[HSE06] half-Heusler yttrium palladium bismuthide (F-43m, No. 216), substitutional tin impurity at the bismuth site: (-/0) charge transition level above the VBM = 0.00 eV, (-/0) charge transition level below the CBM = 0.30 eV
[HSE06] chalcopyrite beryllium silicon nitride, interstitial hydrogen: (-/+) charge transition level above the VBM = 3.71 eV, (-/+) charge transition level below the CBM = 1.16 eV
[r2SCAN with HSE06 band edges] tetragonal PtSm2BaO5 (P4/mbm, No. 127), oxygen vacancy, 2b site (0, 0, 0.5) (remark: further charges may be stable; 4f levels left out): (0/2+) charge transition level above the VBM = 1.76 eV, (0/2+) charge transition level below the CBM = 2.14 eV
[r2SCAN with HSE06 band edges] tetragonal BeZn3S4 (I-42m, No. 121), substitutional lithium impurity at the zinc site, on the 2a site, fractional coordinates 0, 0, 0 (remark: further charges may be stable): (-/0) charge transition level above the VBM = 0.33 eV, (-/0) charge transition level below the CBM = 3.67 eV